According to MVS, the (0 0 1) surface plane of Al1 Ga1 Hf1 (space group P4/nmm) (thickness t = 20.9 Å) has an electron work function of 4.08 eV. At the r2SCAN meta-GGA level, a (100) thin film of Sb5 Sc1 Y4 (t_film ≈ 14 Å, surface ∥ parent {310}_cubic) shows an electron work function of 4.13 eV. According to HSE06 hybrid DFT, a (001) thin film of Al1 Ni4 (roughly 7 angstroms thick) (remark: doubtful: a missing or small moment may come from starting with too little spin, or none) has an electron work function of 4.58 eV. At the AM05 level, the (101) surface of Ru2CuAl3 (space group P4/mmm) (11.4 Å film) shows an electron work function of 3.68 eV. According to DFT (PBEsol), the (0 1 0) surface plane of Hf2 Mo3 Si4 (space group P2_1/c) (thickness t = 10.0 Å) has an electron work function of 3.88 eV. According to HSE06 hybrid DFT, the (0 1 0) surface plane of Ir1 La1 Zn1 (space group Pnma) (thickness t = 8.3 Å) has an electron work function of 2.97 eV. According to optPBE-vdW, a (110) thin film of Au2 Hf1 Zn1 (approximately 9 Å thick, with Zr on the outermost Hf sites) has an electron work function of 4.68 eV. According to vdW-DF3-opt2, a substitutional Bi impurity at the Te site (BiTe) in a sheet of Pt3 Se5 Te1 (1 in every 4 substituted) (remark: doubtful) has an electron work function of 5.66 eV. At the HSE12s level, the (1 1 0) surface plane of Ni8 Sb1 (space group I4/mmm) (thickness t = 10.6 Å) (remark: doubtful) shows an electron work function of 4.41 eV. At the r2SCAN meta-GGA level, a two-dimensional structure of S2 Ta1 shows an electron work function of 5.21 eV. According to DFT-LDA, a (100) film of MgZrSb (about 11 Å thick (on the ordered crystal's own axes), with Cd for the outermost Mg) has an electron work function of 4.09 eV. According to DFT (PBEsol), the (0 1 0) surface plane of Al4 Cu1 Ni4 Pt1 (space group Amm2) (thickness t = 3.8 Å) has an electron work function of 4.70 eV. At the vdW-DF level, the (10-10) surface plane of Ir1 Ru2 Sc3 (space group P-3m1) (thickness t = 3.9 Å) shows an electron work function of 2.07 eV. At the optB88-vdW level, the (1 1 0) surface plane of Rh1 Ru4 Sc5 (space group P4/mmm) (thickness t = 9.0 Å) shows an electron work function of 4.32 eV. According to PBEsol+SOC, the (11-20) surface plane of Gd1 P1 Pt1 (space group P-6m2) (thickness t = 4.1 Å) has an electron work function of 3.93 eV. At the HSE06 hybrid DFT level, the (100) surface of TaIr2Cu (space group I4/mmm) (4.0 Å film) shows an electron work function of 5.04 eV.